First-principles data

With r2SCAN meta-GGA, we obtain for the (10-1) surface of Sn4Te3S (P2/c, #13) an adsorption energy of O by r2SCAN of 0.93 eV. With r2SCAN meta-GGA, we obtain for the (210) surface of VNiSi (Pnma, #62) an adsorption energy of O by r2SCAN of -1.52 eV, an adsorption energy of C by r2SCAN of 2.30 eV and an adsorption energy of C less that of O by r2SCAN of 3.819 eV. Calculations on Ta5Nb2W5 (C2/m) with r2SCAN meta-GGA yield an adsorption energy of O by r2SCAN of -2.439 eV. Calculations on TaAs (I4_1md, #109) with r2SCAN meta-GGA yield an adsorption energy of O by r2SCAN of -1.209 eV. Calculations on the (111) surface of TaZn3 (Pm-3m, #221) with r2SCAN meta-GGA yield an adsorption energy of O by r2SCAN of -1.846 eV. With r2SCAN meta-GGA, we obtain for the (107) surface of Ac3Pt4Ga4 (Immm, #71) (slab: large) an adsorption energy of O by r2SCAN of -2.09 eV. Calculations on the (110) surface of HfTaN (P4/nmm) with r2SCAN meta-GGA yield an adsorption energy of O by r2SCAN of -2.76 eV. Calculations on BaAu11In (C2/m, #12) with r2SCAN meta-GGA (remark: +0.40 eV and +0.70 eV on other faces) yield an adsorption energy of O by r2SCAN of 1.08 eV.